First-principles data

With r2SCAN, we obtain for monoclinic Sr2Ga2Sn3 (No. 12) an average partial charge on strontium by Bader partitioning of 1.35 e, an average partial charge on gallium by Bader partitioning of -0.35 e and an average partial charge on tin by Bader partitioning of -0.66 e.
Calculations on SrMgRu2Ge2 (P4mm) with r2SCAN yield a ratio of absorption cross-section to particle volume for a small sphere suspended in water at wavelengths of 400 to 700 nm of 17 μm²/μm³ and a ratio of absorption cross-section to particle volume for a small sphere suspended in water at wavelengths of 700 to 1350 nm of 5.8 μm²/μm³.
Calculations on the 121Sb Mössbauer spectrum of Hf4AlC2Sb (P-6m2) with r2SCAN yield a Sb Mössbauer isomer shift with respect to InSb of 0.27 mm/s, a Sb quadrupole interaction eQV_zz of 8.58 mm/s, an electric field gradient V_zz at Sb of -19.6 ×10²¹ V/m² and a quadrupole asymmetry parameter for antimony of 0.00.
Calculations on triclinic K2Co(H2P2O7)2·2H2O (No. 2) with r²SCAN+U yield a total magnetic moment per atom of 0.10 μ_B/atom.